[r2SCAN on HSE06 geometries] monoclinic HfO2 [P21/c], S on O's site next to Sc on Hf's site, charge 0, spin 1/2, on the O site with 3 Hf at a mean 2.08 Å, about C1 symmetry, nucleus: O with 2 Hf at 2.04 to 2.07 Å and 1 Sc at 2.25 Å, 2.35 Å from the atom with the most spin (remark: this charge is never the stable one; in a test radical the isotropic part was over 25% off the all-electron value): isotropic ¹⁷O hyperfine coupling a = -67.4 MHz, axial ¹⁷O hyperfine coupling b (A∥ = a + 2b) = -44.7 MHz